First-principles data

- Al2 N1 P1 in P3m1, no. 156, biaxially strained by -2% in the (0001) plane: DFT (PBEsol) energy relative to the unstrained cell 9.219 meV/atom, mean in-plane stress, positive in tension -5.006 GPa